Q: What does PBEsol give for GaAlNP [Pmm2]?
A: The polycrystalline shear modulus in the Voigt-Reuss-Hill approximation is 64.30 GPa, the Hill-averaged Young's modulus is 164.0 GPa, the polycrystalline Poisson's ratio ν (Hill average) is 0.275 and the empirically estimated Vickers hardness is 9.710 GPa.

Task: estimate the PET-OMat-S (machine-learned potential) result for In₆N₅P [P3m1].
Answer: polycrystalline shear modulus in the Voigt-Reuss-Hill approximation 42.22 GPa, Hill-averaged Young's modulus 111.4 GPa, single-crystal elastic constant C11 160.2 GPa, single-crystal elastic constant C12 76.64 GPa, single-crystal elastic constant C13 66.46 GPa and single-crystal elastic constant C33 183.4 GPa